Computed values

bare Ru(0001) surface, Cl atom (in Cl4Ta; bonded to Ta, and to Ru of the surface; one of 3 alike) of the adsorbed product of the step TaCl5 → TaCl4* + Cl*, at a coverage of 0.99/nm² | RPBE ΔSCF on r²SCAN+rVV10 geometries (remark: not checked against measurements; the product may have lower forms) | core-level Cl 2p3/2 binding-energy shift (relative to Cl bonded to Ta in gaseous TaCl5, a mean over 5 such atoms, after adding the adsorbate-free surface's work function): -2.14 eV
wurtzite GaN [P63mc], Fe on Ga's site next to interstitial Li, charge 0, Cs symmetry, local vibrational mode: the 3rd highest of 6, in a phonon gap | DFT (r2SCAN) (remark: its lab check passed, but had no case like this) | harmonic wavenumber: 500 cm-1 | harmonic wavenumber (⁶Li in place of ⁷Li at the defect's Li): 520 cm-1
bare Cu(111), surface Cu atom (bonded to 9 Cu, and to O of the adsorbate; level with the adsorbate-free surface's top heavy atom; one of 5 alike) beside reacted HNO3 (split into NO2 (on Cu) and OH (on Cu)), coverage 1.14 per nm² | RPBE ΔSCF on r²SCAN+rVV10 geometries (remark: other products may be lower) | core-level Cu 2p3/2 binding energy (from the Fermi level, calibrated to one measured line): 932.39 eV | core-level Cu 2p3/2 binding-energy shift (relative to the substrate's own line): -0.42 eV
clean platinum (111) surface, ordered monolayer of the thiol C6H5F9S (R-SH → RS* + ½ H2, R = 1H,1H,2H,2H-perfluorohexyl), packing density 2.5 molecules/nm², 1 per supercell | rev-vdW-DF2 (remark: this kind of calculation missed its lab check) | monolayer thickness (from the uncoated surface's top atom to the molecules', not counting H): 7.0 Å
hexafluorobutadiene adsorbed on bare hexagonal La2O3(0001), coverage 0.83 per nm², intact | r²SCAN+rVV10 (remark: at best metastable, as a reacted form is lower in r2SCAN+rVV10) | shortest bond from adsorbate F to surface La: 2.66 Å | shortest bond from adsorbate C to surface La: 2.66 Å | shortest bond from adsorbate C to surface O: 1.29 Å | largest change in C-C bond length on adsorption: 0.174 Å | largest change in C-F bond length on adsorption: 0.162 Å
indium gallium oxide (amorphous, 1 In per 1 Ga), In atom (with a share of the trapped electrons; neighbours O at 2.09, 2.14 and 2.15 Å; nearest metal Ga at 2.60 Å; 1.66 Å from the defect) at an O vacancy with one H 2.1 Å away (charge -1; as H on metal; the missing O was bonded to 3 Ga; the metals nearest to the vacant site are Ga at 1.7 Å, In at 1.7 Å, Ga at 2.7 Å, Ga at 3.3 Å and Ga at 3.4 Å) | HSE06 ΔSCF on r²SCAN geometries (remark: not checked against measurements; a learned potential made the glass; metals trap two of the electrons, and in HSE06 such forms are almost never as stable as charge +1; includes a lasting rearrangement of the glass; without the cell's charged background, about 0.2 eV higher per unit of positive charge) | core-level In 3d binding-energy shift (relative to its element's mean in the defect-free film): 0.21 eV
H2O(ads) → OH(ads) + H(ads) on Me-amd-precovered (2.5 nm⁻²) Rh(111), 1.57 nm² cell, Me-amd: N,N'-dimethylacetamidinate | harmonic transition-state theory on optB88-vdW//rev-vdW-DF2 (remark: the same calculation in rev-vdW-DF2 missed its lab check on clean surfaces' barriers; any barrier to entering the layer is left out) | log10 of the reaction probability per collision from the gas (300 °C, if the layer doesn't block it): -4.5
shorted parallel-plate capacitor made of (0001)-oriented WZ Ga0.67Sc0.33N and (111)-oriented, vanadium-terminated VN electrodes, 8 cation planes, zigzag-chain alloy, strained NaCl-structure VN electrodes, single domain, cation planes numbered from the interface behind the polarization | r²SCAN+rVV10 (remark: not checked against measurements; an interface reacted) | out-of-plane polar cation-anion offset in cation plane 1: 1.16 Å | out-of-plane polar cation-anion offset in cation plane 2: 0.59 Å | out-of-plane polar cation-anion offset in cation plane 3: 0.58 Å | out-of-plane polar cation-anion offset in cation plane 4: 0.59 Å | out-of-plane polar cation-anion offset in cation plane 5: 0.60 Å | out-of-plane polar cation-anion offset in cation plane 6: 0.61 Å
H-passivated Si(110) surface with one H per top-layer Si, ordered monolayer of the alkyne C10H18 (Si-H* + R-C≡CH → Si-CH=CHR*, R = octyl), packing density 4.79 molecules/nm², 2 per supercell | rev-vdW-DF2 (remark: this kind of calculation missed its lab check) | monolayer thickness (from the uncoated surface's top atom to the molecules', not counting H): 11.8 Å
a-InGaZnO (In:Ga:Zn = 1:4:1), O atom (of a hydroxyl; neighbours In at 2.16 Å (which has 6 O), In at 2.45 Å (6 O); H at 0.970 Å; 0.97 Å from the defect) at interstitial H (charge +1; as a hydroxyl; nearest metals In at 2.5 Å, In at 2.7 Å, Ga at 3.0 Å, In at 3.2 Å and In at 3.3 Å), 1 eV smearing, energy calibration from the experimental ZnO peak position | r²SCAN with a full core hole (remark: such values missed their lab check; a learned potential made the glass) | onset of the O K-edge absorption (where the cross-section reaches 0.25 Mb): 532.87 eV | centroid of the O K-edge absorption (over 528 to 548 eV): 538.80 eV | peak energy of the O K-edge absorption (1st of 2 peaks): 535.4 eV | peak energy of the O K-edge absorption (2nd of 2 peaks): 539.9 eV
indium gallium oxide (amorphous, 1 In per 5 Ga), O atom (bonded to 2 In and 1 Ga; to 1 In and 2 Ga without the defect; 3.45 Å from the defect) at an O vacancy (charge +2; the missing O was bonded to 3 Ga; nearest metals Ga at 1.8 Å, Ga at 1.9 Å, Ga at 3.3 Å, Ga at 3.5 Å and Ga at 3.6 Å) | HSE06 on r²SCAN geometries (remark: such values missed their lab check; a learned potential made the glass; includes a lasting rearrangement of the glass) | quadrupole coupling C_Q of ¹⁷O: -3.57 MHz
amorphous InGaZnO4 with 6.9 OH per nm², Cl atom (in AlCl; bonded to Al; accepting an H bond from O) of the adsorbed product of the step O-H* + O-AlCl2* → (O)2AlCl* + HCl (earlier: AlCl3 monomer binds at O-H and loses Cl as HCl), coverage 0.86 per nm² | PBEsol ΔSCF on r²SCAN+rVV10 geometries (remark: not checked against measurements; one small patch, and a learned potential made the glass; the surface is metastable, as it has a lower form; the product may have lower forms) | core-level Cl 2p3/2 binding-energy shift (relative to Cl bonded to Al in gaseous AlCl3): -3.00 eV
4H-carborundum [P63mc, no. 186], pair made of a chlorine-on-carbon substitution and a boron-on-silicon substitution (Cl(C)–B(Si)), charge-state-specific ground-state geometry | hybrid DFT (HSE06) (remark: not checked against measurements) | transition level above the valence band top at a hydrostatic volume change of -1.5% (+2/+1): 2.196 eV | transition level above the valence band top at a hydrostatic volume change of +1.5% (+2/+1): 2.160 eV | transition level above the valence band top at -2% biaxial strain in the (001) plane (+2/+1): 2.147 eV | transition level above the valence band top at +2% biaxial strain in the (001) plane (+2/+1): 2.010 eV | transition level above the valence band top at -1% strain under uniaxial stress along [100] in the most favourable orientation (+2/+1): 2.127 eV | transition level above the valence band top at +1% strain under uniaxial stress along [100] in the most favourable orientation (+2/+1): 2.121 eV
monoclinic HfO2 [P21/c], Al on Hf's site next to Ti on Hf's site, charge -1 | DFT (r2SCAN) (remark: such values missed their lab check, which had only other elements) | initial-state Hf 4f binding-energy shift from the perfect crystal (one atom 3.2 Å from the defect's centre, the lower in value of 2 sorts there): -0.19 eV | initial-state Hf 4f binding-energy shift from the perfect crystal (one atom 3.2 Å from the defect's centre, the higher in value of 2 sorts there): -0.08 eV | initial-state Hf 4f binding-energy shift from the perfect crystal (one atom 4.5 Å from the defect's centre): -0.35 eV | initial-state Hf 4f binding-energy shift from the perfect crystal (one atom 5.2 Å from the defect's centre): -0.36 eV
amorphous GeSe, reaction Ge-Se + NH3 → Ge-NH2 + H-Se of one molecule with one Ge-Se bond, at one 2.4 Å bond picked as typical, with the attacked Ge bonded to 4 Se, and the leaving Se to 2 Ge at an angle of 98° to the bond | transition-state theory on r²SCAN+rVV10 (remark: not checked against measurements; a learned potential made the glass; other bonds change too; a higher saddle may lie on the way; no tunnelling or back reaction) | log10 of the rate per bond in s⁻¹ (in equilibrium with the gas at 1 bar, 400 °C): -6.6 | log10 of the rate per bond in s⁻¹ (in equilibrium with the gas at 1 bar, 900 °C): -1.3
indium gallium oxide (amorphous, 2 In per 1 Ga), O atom (bonded to 3 In and 1 Ga; 2.86 Å from the defect) at an O vacancy (charge 0; the missing O was bonded to 2 In and 2 Ga; nearest metals Ga at 1.6 Å, In at 2.1 Å, Ga at 2.2 Å, In at 2.4 Å and Ga at 3.4 Å) | HSE06 on r²SCAN geometries (remark: such values missed their lab check; a learned potential made the glass; the structure isn't a minimum in HSE06) | quadrupole coupling C_Q of ¹⁷O: -2.75 MHz
rutile germanium oxide, technetium-on-germanium substitution (Tc(Ge)), charge +1, spin 1, about C2h symmetry, nucleus: O with 2 Ge at 1.88 to 1.92 Å and 1 Tc at 1.94 Å, 1.94 Å from the atom with the most spin, mean of 2 alike | hybrid DFT (HSE06) (remark: the ground state is unsure) | isotropic ¹⁷O hyperfine coupling a: -2.10 MHz | axial ¹⁷O hyperfine coupling b (A∥ = a + 2b): -5.61 MHz | quadrupole coupling eQVzz/h of ¹⁷O: 6.23 MHz | field-gradient asymmetry η: 0.32 | net spin on the atom (in its Voronoi cell): 0.098 electrons | net s spin on the atom (in its PAW sphere): 0.001 electrons
aluminium nitride [P63mc, no. 186], ordered substitutional alloy with Te occupying 1/8 of the N sites, WZ structure, P3m1 Al8N7Te cell, charge state q = 0, tension ∥ [0001], other σ_ij = 0 | DFT (PBEsol) (remark: the structure may change to another form before the highest stress) | true tensile stress (at 10% tensile strain): 21.8 GPa | true tensile stress (at 12.5% tensile strain): 17.3 GPa | true tensile stress (at 15% tensile strain): 20.7 GPa | true tensile stress (at 17.5% tensile strain): 23.1 GPa | true tensile stress (at 20% tensile strain): 23.7 GPa | true tensile stress (at 21.2% tensile strain): 23.6 GPa
H interstitial close to the Ge(001)/HfO2 interface, 3.8 Å into the amorphous HfO2 from interface 1, the upper (001) face of Ge against HfO2, bonded to 1 O at charge +1, bonded to 3 Hf at charge -1 | DFT (r2SCAN) (remark: one site in one model; shallow levels aren't counted; includes a wider rearrangement of the stack; its depth differs with its charge) | stable charge across the gap of Ge: 1 e
reaction CH2C* → CH2* + C* on Al/Cu-terminated η2-CuAl(001) (axes b < c < a) | RPBE//rev-vdW-DF2 | activation barrier from the adsorbed reactant: 2.12 eV
α-cristobalite SiO2(101) with 4.9 single silanols per nm², reaction O-H* + ZrBr4 → O-ZrBr3* + HBr (first ligand exchange), 1.63 nm² cell | transition-state theory on r²SCAN+rVV10 (remark: this method missed its lab check on barriers) | log10 of the rate constant of crossing the barrier in s⁻¹ (from the adsorbed state, 400 °C): 7.6
amorphous In-Ga-Zn oxide (In:Ga:Zn = 3:2:1), In atom (bonded to 5 O; to 6 O without the defect; 2.43 Å from the defect) at an O vacancy (charge 0; the missing O was bonded to 2 In, 1 Ga and 1 Zn; nearest metals In at 1.7 Å, Ga at 1.8 Å, Zn at 2.2 Å, In at 2.4 Å and In at 3.4 Å) | LAK on r²SCAN geometries (remark: such values missed their lab check, which had only other elements; a learned potential made the glass) | quadrupole coupling C_Q of ¹¹⁵In: -261 MHz
gallium zinc oxide (amorphous, 1 Ga per 1 Zn), Ga atom (bonded to 5 O; to 4 O without the defect; 3.71 Å from the defect) at interstitial H (charge -1; as a hydroxyl; nearest metals Zn at 2.4 Å, Ga at 2.5 Å, Ga at 2.6 Å, Zn at 2.7 Å and Ga at 3.0 Å) | DFT (r2SCAN) (remark: such values missed their lab check; a learned potential made the glass; metals trap two of the electrons; includes a lasting rearrangement of the glass) | quadrupole coupling C_Q of ⁷¹Ga: 12.8 MHz | field-gradient asymmetry η: 0.83
hydrogen-passivated Si0.5Ge0.5(100)-2×1 surface (one H on each dimer atom), Cl atom (in Cl5Si2; bonded to Si; one of 5 alike) of the adsorbed product of the step Si-H* + Si2Cl6 → Si-Si(SiCl3)Cl2* + HCl (SiCl3 = trichlorosilyl), at a coverage of 0.82/nm² | PBEsol ΔSCF on r²SCAN+rVV10 geometries (remark: not checked against measurements; one random arrangement of the alloy; the product may have lower forms) | core-level Cl 2p3/2 binding-energy shift (relative to Cl bonded to Si in gaseous Si2Cl6): -1.61 eV